At the DFT-r2SCAN level, ZnMgY (#194) shows an energy of formation of -0.30 eV/atom. At the DFT-r2SCAN level, AgBa2AtO6 (#148) shows an energy of formation of -1.54 eV/atom. According to DFT-r2SCAN, W3RuTl2O12 (#12) has an energy of formation of -1.88 eV/atom. At the DFT-r2SCAN level, La4Ag (I4/m) shows an energy of formation of -0.11 eV/atom. At the DFT-r2SCAN level, CuAc4LiO8 (#65) shows an energy of formation of -2.94 eV/atom. At the DFT-r2SCAN level, Sn2Pd3Sc2 (#160) shows an energy of formation of -0.88 eV/atom. At the r²SCAN+rVV10 level, Mn3Rb2Se4 (#72) shows an energy of formation of -1.20 eV/atom. According to DFT-r2SCAN, monoclinic Al2Lu4O9 has an energy of formation of -3.66 eV/atom. At the r²SCAN+rVV10 level, Ag2BaSiSe3S (#8) shows an energy of formation of -0.95 eV/atom. At the DFT-r2SCAN level, ThCaLi2S4 (#10) shows an energy of formation of -2.01 eV/atom. At the DFT-r2SCAN level, AuRu6Nb5 (#71) shows an energy of formation of -0.24 eV/atom. At the DFT-r2SCAN level, PaSc2Li2Se6 (#12) shows an energy of formation of -1.75 eV/atom. At the DFT-r2SCAN level, Al3Au4Zr (#166) shows an energy of formation of -0.46 eV/atom. At the DFT-r2SCAN level, ordered Zr0.5Ti2.5N2 (#12) shows an energy of formation of -1.59 eV/atom. According to r²SCAN+rVV10, AgCuBaSb2 (#129) has an energy of formation of -0.59 eV/atom. According to DFT-r2SCAN, HfNiLa2S5 (#36) has an energy of formation of -1.98 eV/atom.